Sn2GeTe3 [P-3m1], +2.4% uniaxial strain along [1-100] by PET-OMAD-S (machine-learned potential) -> average volume per atom 29.3 Å^3/atom